formula & space group & method & volume per atom [Å³/atom] \\
\hline
DyAlO3 & No. 62 & DFT-PBE & 10.4 \\